{"formula": "clean copper (111) surface", "case": "(1-ethyl-1,4-cyclohexadiene)(ethylbenzene)ruthenium adsorbed on a full inhibitor layer of 3-hexyne (bound by hexyne → C6H9* + ½ H2; 2.7 per nm²), 1.48 nm² periodic slab, gas held at 10 Pa", "xc": "transition-state theory on rev-vdW-DF2//r2SCAN+rVV10", "remark": "not checked against measurements; with estimated vibrations", "log10 of the equilibrium fractional coverage by the intact molecule, ignoring reactions (250 °C)": -10.2}
{"formula": "bare TiN(100) slab", "case": "MoCl5 adsorbed on a full inhibitor layer of 1,3-diisopropylimidazol-2-ylidene (bound by IiPr → C9H15N2* + ½ H2; 1.7 per nm²), less one molecule per cell,, 1.78 nm² periodic slab, gas held at 10 Pa", "xc": "transition-state theory on r2SCAN+rVV10", "remark": "not checked against measurements; its electronic state is in doubt; with estimated vibrations", "log10 of the equilibrium fractional coverage by the intact molecule, ignoring reactions (400 °C)": 0.0}